Computed values

[TASK] Ga vacancy near the interface of Al2O3 on the Ga-terminated surface of GaAs(001), GaAs side of interface 1 (upper cation-terminated (001) face, against Al2O3), 3.2 Å deep, coordinated by 4 As (remark: one site in one model; one charge is only metastable; includes a wider rearrangement of the stack; the defect moves or rebonds away from this site; not converged with the cell's size; the same calculation in HSE06 missed its lab check): thermodynamic charge-state transition energy (+2/+1) from the valence band top of GaAs = -0.19 eV
[HSE06] As dangling bond (backed by three Ga) with added OH near the interface of HfO2 on GaAs(110), lower GaAs (110) face against HfO2, interface 2, 1.1 Å into GaAs (remark: one site in one model; one charge is only metastable; a lower structure may be missing; the passivant also bonds to other atoms; the passivant doesn't stay bonded at the defect; the defect moves or rebonds away from this site; its depth differs with its charge; this method missed its lab check): thermodynamic charge-state transition energy (0/-1) from the valence band top of GaAs = -0.32 eV